We ran r²SCAN on purpurite (MnPO4) and found that its maximum on-site magnetic moment is 3.22 μ_B, its magnetisation μ0M is 0.00 T and its energy advantage of parallel spin alignment over the best alternative arrangement is -19 meV per magnetic atom.
When InAlNbSe5 [C2] is calculated with r2SCAN+rVV10, the maximum on-site magnetic moment is 0.51 μ_B, the magnetisation μ0M is 0.00 T, the modulus of the electron spin polarization P(EF) is 0.00 % and the energy advantage of parallel spin alignment over the best alternative arrangement is -9 meV per magnetic atom.
When SrTiO [P4/nmm] is calculated with r²SCAN, the maximum on-site magnetic moment is 0.75 μ_B, the magnetisation μ0M is 0.00 T, the modulus of the electron spin polarization P(EF) is 0.00 % and the energy advantage of parallel spin alignment over the best alternative arrangement is -26 meV per magnetic atom.
We ran r²SCAN on TiMnFeAl [F-43m] and found that its maximum on-site magnetic moment is 2.31 μ_B and its magnetisation μ0M is 0.46 T.